compound, case, theory, Ti-Br distance in the product between the atoms that were meant to bond [Å]
bare TiN(100), "etch step *Ti + *NH2 + HBr(g) → *Ti-Br + NH3(g) (HBr turning NH2 into NH3; once the site has reacted with 2 HBr), 1.16 nm² cell", r2SCAN+rVV10, 3.93